Simulation summary

According to r2SCAN, LiBaCu2P2 (P-3m1) has a reflectance (λ = 450 nm) of 28 %, a reflectance (λ = 550 nm) of 25 %, a reflectance (λ = 633 nm) of 28 % and a reflectance (λ = 650 nm) of 29 %.
According to r²SCAN+U+rVV10, monoclinic Mn(SO4)(OH)·2H2O (P21/c) has an E_form of -1.40 eV atom⁻¹.